Calculated properties

Ti2MoVN4 (space group P3m1)
functional: HSE06
mean density of states in a window of roughly ±0.2 eV centred on EF: 0.225 states/eV per atom
spin polarization ratio near the Fermi energy: 7.66 %
largest on-site spin moment: 1.584 μ_B

ordered Be2Ge0.5Sn0.5 (space group R-3m)
functional: r2SCAN
mean density of states in a window of roughly ±0.2 eV centred on EF: 0.132 states/eV per atom

TaPt2SSe5 (space group P3m1), biaxial ε∥ = +1.6%, (0001) plane
functional: TM
mean density of states in a window of roughly ±0.2 eV centred on EF: 0.287 states/eV per atom

SrIrGa3 (space group I4mm)
functional: PBEsol
mean density of states in a window of roughly ±0.2 eV centred on EF: 0.498 states/eV per atom
arithmetic mean of the Voigt and Reuss shear moduli: 29.08 GPa
Hill Young's modulus EH: 77.39 GPa
C11: 111.4 GPa
C12: 38.55 GPa
C13: 68.12 GPa

ordered NbGe0.75Sn0.25 (space group Pm)
functional: HSE06
mean density of states in a window of roughly ±0.2 eV centred on EF: 0.452 states/eV per atom

TaNbAsP (space group Imm2)
functional: r2SCAN
mean density of states in a window of roughly ±0.2 eV centred on EF: 0.130 states/eV per atom
directionally averaged resistivity–mean free path product: 104.0 10⁻¹⁶ Ω m²

CdYAl4 (space group Immm)
functional: LDA (VWN)
mean density of states in a window of roughly ±0.2 eV centred on EF: 0.332 states/eV per atom

Cs2HgI (space group Cmcm)
functional: HISS
remark: doubtful
mean density of states in a window of roughly ±0.2 eV centred on EF: 0.427 states/eV per atom